{"formula": "Ir3AlBi2(0001) surface", "sg": "No. 189", "xc": "r2SCAN", "work function [eV]": 4.06}
{"formula": "Sr4LaPt2(511) surface", "sg": "No. 15", "xc": "r2SCAN", "work function [eV]": 2.44}
{"formula": "Ti3Se4(12-31) surface", "sg": "No. 176", "xc": "r2SCAN", "work function [eV]": 4.58}
{"formula": "KZrS2", "sg": "R-3m", "case": "(10-14) surface", "xc": "r2SCAN", "work function [eV]": 2.69}
{"formula": "WTe(10-10) surface", "sg": "No. 176", "xc": "r2SCAN+rVV10", "work function [eV]": 5.02}
{"formula": "MoTc(01-14) surface", "sg": "No. 164", "xc": "r2SCAN+rVV10", "work function [eV]": 4.37}
{"formula": "YHf3S6(131) surface", "sg": "No. 12", "xc": "r2SCAN+rVV10", "work function [eV]": 3.68}
{"formula": "InTe(11-22) surface", "sg": "No. 194", "xc": "r2SCAN+rVV10", "work function [eV]": 4.56}